First-principles data

[HSE06 hybrid DFT] GaAl3As2Sb2 in P-4m2, neutral Ga vacancy, 32-atom cell: calculated width of the largest electronic gap close to E_F = 0.842 eV, calculated HOMO-LUMO energy gap ΔE_HL = 0.000 eV
[r2SCAN meta-GGA] Cd₂Zn₃S₅ in Cm, (010) facet, 7.8 Å thin film: calculated bandgap = 2.54 eV
[HSE06 hybrid DFT] Hf₃Ti₃C₂N₄ in P4mm, Se-for-N substitution (Se_{N}) (site 3 of 4), 1 out of 16: density of states within about 0.4 eV of the Fermi energy = 0.188 states/eV per atom
[r2SCAN+D3(BJ)] TiGe₃O₈ in Pmmm, Sb-for-Ti substitution (Sb_{Ti}), 1 out of 4: total spin magnetic moment of the cell = 1 μB, largest local spin magnetic moment μ_spin = 0.355 μB
[DFT (PBEsol)] In₄AlPAs₄ in I4̄m2: formation enthalpy = -0.24 eV atom⁻¹
[SCAN+rVV10] AgCrTiS4 in P2: calculated width of the largest electronic gap close to E_F = 0.336 eV, calculated HOMO-LUMO energy gap ΔE_HL = 0.336 eV
[r2SCAN meta-GGA] ZrFe in Pm3̄m, neutral H interstitial defect (Hᵢ), 32-atom supercell: largest atomic shift in the host crystal = 0.104 angstrom
[r2SCAN meta-GGA] Y₄CuIn in P2₁/m, (010) facet, 10.4 Å thin film: electron work function = 2.59 eV